Calculated properties

Within ωB97X-D3(BJ), gaseous Si(SH)3⁻ (singlet, anion of: tris(sulfanyl)silicon) is found to have a zero-point energy of 0.789 eV, a lowest harmonic wavenumber of 130 cm-1 and a highest harmonic wavenumber of 2737 cm-1. Within ωB97X-D3(BJ), gaseous Ru(allyl)2(CO)⁻ (doublet, anion of: bis(allyl)(carbonyl)ruthenium) is found to have a zero-point energy of 4.007 eV. Within ωB97X-D3(BJ), gaseous FeF2⁺ (sextet, cation of: iron difluoride) is found to have a zero-point energy of 0.109 eV. gaseous Te(NH2)(NEtMe) (name: amido(ethylmethylamido)tellurium) was studied in ωB97X-D3(BJ), where its zero-point energy equals 3.729 eV. gaseous TeCl(NEtMe)⁻ (doublet, anion of: chloro(ethylmethylamido)tellurium) was studied in ωB97X-D3(BJ), where its zero-point energy equals 3.003 eV. gaseous GaMe3(NHMe2) (name: (dimethylamine)trimethylgallium) was studied in ωB97X-D3(BJ), where its zero-point energy equals 5.539 eV. gaseous Zn(SiMe3)2 (name: bis(trimethylsilyl)zinc) was studied in ωB97X-D3(BJ), where its zero-point energy equals 6.094 eV. Within ωB97X-D3(BJ), gaseous Si(OEt)⁺ (singlet, cation of: ethoxosilicon) is found to have a zero-point energy of 1.947 eV. Within ωB97X-D3(BJ), gaseous CoOCl (name: chlorooxocobalt) is found to have a zero-point energy of 0.093 eV. Within ωB97X-D3(BJ), gaseous Hf(OMe)3(SMe) (name: (methanethiolato)trimethoxohafnium) is found to have a zero-point energy of 4.453 eV. gaseous [AlI3]2 (name: aluminium triiodide dimer) was studied in ωB97X-D3(BJ), where its zero-point energy equals 0.193 eV, its lowest harmonic wavenumber equals 15 cm-1 and its highest harmonic wavenumber equals 460 cm-1. Within ωB97X-D3(BJ), gaseous Nb(O)Me3⁻ (doublet, anion of: trimethyloxoniobium) is found to have a zero-point energy of 2.845 eV. gaseous GeCl(OH)2⁺ (singlet, cation of: chlorodihydroxogermanium) was studied in ωB97X-D3(BJ), where its zero-point energy equals 0.811 eV, its lowest harmonic wavenumber equals 175 cm-1 and its highest harmonic wavenumber equals 3802 cm-1. Within ωB97X-D3(BJ), gaseous AlH3(CO) (name: carbonyltrihydridoaluminium) is found to have a zero-point energy of 0.740 eV, a lowest harmonic wavenumber of 170 cm-1 and a highest harmonic wavenumber of 2297 cm-1. Within ωB97X-D3(BJ), gaseous Ga(OSiH3)⁻ (doublet, anion of: (siloxo)gallium) (remark: more diffuse functions might bind the anion more; the ion is at best metastable) is found to have a zero-point energy of 0.769 eV, a lowest harmonic wavenumber of 71 cm-1 and a highest harmonic wavenumber of 2169 cm-1. Within ωB97X-D3(BJ), gaseous CoOF⁻ (quartet, anion of: fluorooxocobalt) is found to have a zero-point energy of 0.109 eV.